DFT results

With HSE06 hybrid DFT, we obtain for NbCrMo4 (Cmmm) a density of states within about 0.2 eV of the Fermi level of 0.449 states/eV per atom, a shear modulus (Hill average) of 118.6 GPa, a Young's modulus (Hill average) of 309.4 GPa, a Poisson's ratio (Hill average) of 0.304, a longitudinal speed of sound in a polycrystal of 6.590 km/s and a transverse speed of sound in a polycrystal of 3.498 km/s. Calculations on the tungsten chromium platinum carbide WCr2PtC (P4/mmm) (-0.5% biaxial strain in the (001) plane) with HISS yield a volume of 12.8 Å³ per atom. With AM05+SOC, we obtain for the uranium tungsten boride UWB4 (Cmmm) (+3% biaxial strain in the (001) plane, other dimensions held) (remark: doubtful) a net magnetic moment of 0.10 μB per atom. With HSE06 hybrid DFT, we obtain for Hf4Si2GeZn (P-6m2) a formation energy of -0.37 eV per atom. With rVV10, we obtain for monoclinic benzene (C6H6) a mean electron effective mass of 1.41 electron masses. Calculations on Ta2VMo5 intermetallic (I4/mmm) with PET-MAD-S 1.6 (machine-learned potential) yield a formation energy of -0.14 eV per atom. With r2SCAN meta-GGA, we obtain for the strontium calcium iridium sulfide Sr2CaIrS6 (P2_1/c) a lattice constant a of 5.708 Å, a lattice constant b of 7.664 Å, a lattice constant c of 11.48 Å, a density of 4.396 g/cm³, a mean distance to the nearest neighbour of 2.489 Å and a β of the conventional cell of 115.5 °. Calculations on Sr2IrPtSi2 (P-4m2) with PET-OMat-S (machine-learned potential) yield a bulk modulus of 62 GPa.